non-crystalline SiO2 carrying 4.1 OH per nm² of surface, C atom (in a molecule with no bond to the surface; bonded to 2 H and 2 C; 1.3 Å below the adsorbate-free surface's top heavy atom) of intact adsorbed BuSH, coverage 0.69 per nm² / PBEsol ΔSCF on r2SCAN+rVV10 geometries (remark: not checked against measurements; one small patch, and a learned potential made the glass; the surface is metastable, as it has a lower form) / core-level C 1s binding-energy shift (relative to C bonded to 2 H and 2 C in gaseous BuSH, 1.52 and 1.53 Å from its heavy neighbours): -0.90 eV